Li8As2Se (space group R-3m) was studied in r2SCAN+rVV10, where its formation energy from the elements equals -1.0 eV atom⁻¹.